Crystal; Space group; Method; ΔH_mix relative to Sr2AuAsO6 (C2/m) and Ca2AuAsO6 (C2/m) [meV/atom]
SrCaAuAsO6; Cm; DFT-r2SCAN; 9.312